Simulation summary

| Crystal | Case | Method | d$_{av}$(Pb–O_carboxyl) [Å] | Average Pb–O(hydroxide) bond length [Å] | Mean Pb–O(aqua) distance [Å] | Number of H-bonds donated to outer-shell waters | no. of H-bonds accepted from outer H₂O |
|---|---|---|---|---|---|---|---|
| [Pb(C$_{3}$H$_{2}$O$_{4}$)(OH)(H$_{2}$O)$_{4}$]⁻(aq) | pentagonal pyramidal, singlet, ligand bound by 1 carboxyl O; ligand, in any protonation state: malonate | B3LYP-D4/C-PCM with 12 explicit outer waters | 2.894 | 2.272 | 2.711 | 5 | 8 |